First-principles data

* Te3SeO8 (space group #6): r2SCAN+D3(BJ) lowest photon energy hν with α ≥ 10 μm⁻¹ 4.037 eV, optical reflectivity at a wavelength of 589 nm 15.23 %, index of refraction at 589 nm 2.280, extinction coefficient at 589 nm 0.000, index of refraction at 193 nm 2.096, extinction coefficient at 193 nm 1.489
* Ta5Mo2(100) surface (space group #139), 8.1 Å thick: r2SCAN surface energy σ 3.1 J m⁻²
* PbSnTeS (space group #47): PBEsol formation energy -0.3 eV per atom
* Mn2Pd9Al (space group #123), neutral missing palladium atom (v_Pd) (site 3 of 4), 48 atoms per supercell, pure elements as reference: PET-OMat-S (machine-learned potential) ΔEf 1.5 eV
* corundum-type V2O3, lead-for-vanadium substitution (Pb_V), 1 out of 16: PBEsol (remark: doubtful: two programs disagree under PBEsol) total spin magnetic moment of the cell 10.36 μB
* hexagonal Ta2N (space group #162), lead-for-tantalum substitution (Pb_Ta), 1 out of 18: HSE06 energy of substitution 5.2 eV
* Cd4Zn2Se5Te (space group #8), neutral interstitial hydrogen atom (H_i), 36 atoms per supercell, pure elements as reference: SevenNet-l3i5 (machine-learned potential) ΔEf 0.9 eV
* ordered Sn0.5Ge0.5Se (space group #11): HISS theoretical minimum direct band gap 1.533 eV
* Zr3SnS8 (space group #8): r2SCAN+D3(BJ) volume per atom 23 Å^3/atom
* Mg2Al3B10 (space group #191), gallium-for-aluminum substitution (Ga_Al) (site 1 of 2), 16.7% Ga doping: LDA electronic DOS in a window of about ±0.4 eV centered on the Fermi energy 0.125 states/eV per atom
* In4AlP4Sb (space group I-4m2), (100) surface, 6.3 Å film: MS0 theoretical Eg 0.0 eV
* TiNb6Ga (space group #38), molybdenum-for-titanium substitution (Mo_Ti), 1 out of 4: PBEsol energy of substitution 0.2 eV
* Li4CaSb2 (space group R-3m): PET-MAD-S 1.6 (machine-learned potential) formation energy -0.9 eV per atom
* NbSe2 (space group #187), iridium-for-niobium substitution (Ir_Nb) (site 1 of 3), 1 out of 12: HSE12s electronic DOS in a window of about ±0.4 eV centered on the Fermi energy 0.601 states/eV per atom
* Zr6MoAg (space group C2/m), (100) surface, 4.7 Å film: r2SCAN work function φ 3.8 eV
* La2ScTiO6(010) surface (space group #14), 5.7 Å thick: PBEsol+DMFT largest paramagnetic-state d-shell local moment at long times 0.875 μB, maximum instantaneous local moment of a d shell 1.349 μB
* InAl5PAs5 (space group Cm): r2SCAN mh* (harmonic average over directions) 0.264 m₀
* rock-salt ZnO(110) surface, 7.6 Å thick: HSE03 theoretical minimum direct band gap 1.023 eV; vs measured: bulk ZnO (P63mc): band gap 3.4 eV (0 K)
* B20 PdAl: optB88-vdW (remark: doubtful: it includes the strain energy of another functional's geometry) formation energy -0.9 eV per atom; vs measured: PdAl (phase not stated): formation enthalpy -39 kcal/mol (298 K)
* La2RhPtZn4 (space group Amm2), neutral La vacancy (13-fold site), 32-atom cell: r2SCAN mean radial displacement of the defect's first coordination shell (positive outward) -0.113 Å, maximum change in position of a host atom 0.350 Å
* Sr2IrO3 (space group Immm): PBEsol volume per atom 15 Å^3/atom
* In2GaAl3As6 (space group #157), neutral aluminum-on-arsenic antisite defect (Al_As) (next to 1 Al, 1 Ga and 2 In), 36 atoms per supercell: LDA (remark: doubtful) total spin magnetic moment of the cell 0.172 μB, maximum site-projected spin moment 0.012 μB
* Fe4Ni (space group #166): PBEsol (remark: doubtful) elastic stiffness constant C13 63.88 GPa, elastic stiffness constant C33 474.4 GPa, elastic stiffness constant C44 119.9 GPa, maximum site-projected spin moment 1.493 μB, VRH Poisson's ratio 0.219, polycrystalline P-wave velocity 6.624 km s⁻¹
* HfIrIn (space group #189): r2SCAN a-axis length 7.690 Å, unit cell dimension c 3.246 Å
* Zr5InPb3 (space group #193): SOGGA electronic DOS in a window of about ±0.4 eV centered on the Fermi energy 0.674 states/eV per atom
* Zr4MoGa3 (space group #140): r2SCAN D_calc 7.420 g/cc, mean nearest-neighbour distance 2.751 Å, a-axis length 10.67 Å, unit cell dimension c 5.272 Å, Mo–neighbour distance averaged over the 6 closest atoms 2.667 Å
* TiMo6Al (space group #12), neutral missing molybdenum atom (v_Mo) (next to 1 Al, 10 Mo and 3 Ti), 24 atoms per supercell: r2SCAN electronic DOS in a window of about ±0.4 eV centered on the Fermi energy 0.810 states/eV per atom
* Ca2AuGa (space group P4/mmm), (110) surface, 7.6 Å film: PBEsol mean nearest-neighbour distance 3.053 Å, distance between the top and bottom atomic planes of the slab 5.200 Å, separation of the closest pair of atoms 2.932 Å
* Sc5CO5 (space group C2/m), (100) surface, 4.7 Å film: HSE06 (remark: doubtful: it includes the strain energy of another functional's geometry) surface energy σ 2.7 J m⁻²
* NiCu2Al (space group I-4m2), neutral Cu vacancy (site 1 of 2), 32-atom cell, from the pure elements: rMS-RPBEl (remark: doubtful: it includes the strain energy of another functional's geometry) ΔEf 1.2 eV
* MgAu2F8 (space group #14), silver-for-magnesium substitution (Ag_Mg), 1 out of 4: r2SCAN a-axis length 5.544 Å, lattice constant b 5.494 Å, unit cell dimension c 10.91 Å, mean dopant–neighbour distance over the 6 closest atoms 2.232 Å, volume change per atom 1.571 %
* orthorhombic Pt3Si: PET-OMat-S (machine-learned potential) formation energy -0.5 eV per atom; vs measured: Pt3Si (phase not stated): formation enthalpy -211 kJ/mol, or -0.546 eV/atom (298 K)